- 180° DW on (10-10) in wurtzite-type Al0.500Sc0.250Ga0.250N, IDB* boundary (zigzag), random-alloy model with 216 sites, one configuration only: r2SCAN+rVV10 lattice constant a (of a single domain) 3.232 Å, lattice constant c (of a single domain) 5.083 Å
- perovskite BaZrO3, (110) film at -2% biaxial strain, space group Imma, pseudocubic axes a ≤ b: r2SCAN+rVV10 (remark: not checked against measurements) lattice constant a 4.182 Å, lattice constant b 4.183 Å, lattice constant c 4.110 Å, volume per formula unit 71.85 Å³, mean bond angle at the anions that join octahedra 170.9 degrees, largest deviation of a cell angle from 90° 2.0 degrees
- layered hexagonal (held flat) Al0.67Sc0.33N with B on 2.08% of the cation sites, stress-free, one quasi-random Al31Sc16BN48 cell: r²SCAN (remark: not checked against measurements) lattice constant a 3.410 Å, lattice constant c 4.328 Å
- NaCl-type AlN with 4.17% Ca and 2.08% V substitution on the cation sublattice, fully relaxed Al45Ca2VN48 supercell, one special quasi-random structure: GGA-PBEsol (remark: not checked against measurements) lattice constant a 4.087 Å